DFT results

- α-quartz SiO2(0001), geminal silanol density 9.7 nm⁻², band of the umbrella of CH3 bonded to Si (3 modes per cell) at the reacting site after the step O-H* + SiMe3(NMe2) → O-SiMe3* + HNMe2, 1.4 nm² cell: rev-vdW-DF2 (remark: such values missed their lab check in r2SCAN+rVV10; the product may have lower forms) harmonic wavenumber (intensity-weighted mean) 1239 cm-1